Simulation summary

Ag5PTe2Se4 in Amm2, No. 38 by r²SCAN+rVV10 => crystal density 6.43 g/cm³
Ce4NS3Cl3 in Cmc2_1, No. 36 by r2SCAN meta-GGA => crystal density 4.89 g/cm³
InGa5 in Cmmm, No. 65 by r2SCAN meta-GGA => crystal density 6.62 g/cm³
La2Pt3AgAs4 in P-4m2, No. 115 by r2SCAN meta-GGA => crystal density 10.4 g/cm³
brannerite-type CuV2O6 in C2/m by r2SCAN meta-GGA (remark: elastically unstable) => crystal density 4.38 g/cm³
CoNi3Pt4 in I4/mmm, No. 139 by r2SCAN meta-GGA => crystal density 16 g/cm³
La2GaGe3 in Pmm2, No. 25 by r2SCAN meta-GGA => crystal density 6.57 g/cm³
KTl in P6_3/mmc, No. 194 by r2SCAN meta-GGA => crystal density 5.17 g/cm³
ruthenium in Fmm2, No. 42 by r2SCAN meta-GGA => crystal density 12.3 g/cm³; vs measured: Ru (hcp, P63/mmc): density = 12.3 g/cm³ (293 K)
body-centered cubic neodymium by r2SCAN meta-GGA (remark: elastically unstable) => crystal density 6.68 g/cm³; vs measured: density = 6.8 g/cm³ (bcc)
YAgAuZn in F-43m, No. 216 by r2SCAN meta-GGA (remark: elastically unstable) => crystal density 9.81 g/cm³
LaFe in Fmmm by r²SCAN+rVV10 (remark: elastically unstable) => crystal density 6.20 g/cm³
cobalt distannide in C2/m, No. 12 by r2SCAN meta-GGA => crystal density 8.46 g/cm³
Fe3NiAs8 in P2/m by r2SCAN meta-GGA => crystal density 7.35 g/cm³
NaFeZr2F11 in C2/m, No. 12 by r²SCAN+U => crystal density 3.60 g/cm³
Ca2NiRhSi2 in P-4m2, No. 115 by r2SCAN meta-GGA => crystal density 4.34 g/cm³